DFT results

We ran HSE06 hybrid DFT on Li on Si's site in Si2CN4 [Aea2] (remark: this charge state isn't settled) and found that its nearest-neighbour Li–N distance, charge state +3 is 1.85 angstrom, its Li dopant offset from the lattice site at q = +3 is 2.79 angstrom, its nearest-neighbour Li–N distance, charge state -1 is 1.84 angstrom, its Li dopant offset from the lattice site at q = -1 is 0.22 angstrom, its nearest-neighbour Li–N distance, charge state -3 is 1.96 angstrom and its Li dopant offset from the lattice site at q = -3 is 0.23 angstrom.